Calculated properties

Within HSE06, Br<sub>6</sub>RbU [R-3] is found to have a calculated band gap of 2.9 eV.
Within HSE06, F<sub>4</sub>H<sub>3</sub>Na [R-3c] is found to have a calculated band gap of 9.6 eV.
CoMg<sub>14</sub>MnO<sub>16</sub> [Pmmm] was studied in HSE06, where its calculated band gap equals 3.7 eV.
NaTlNpF6 [P-31c] was studied in r2SCAN+U, where its calculated band gap equals 2.9 eV.